DFT results

Within r²SCAN+D3(BJ), Mg substituting for Si in SiO2 (P6322) (25% Mg) is found to have a cell spin magnetic moment of 2 Bohr magnetons and a highest spin moment of any atom of 0.476 Bohr magnetons.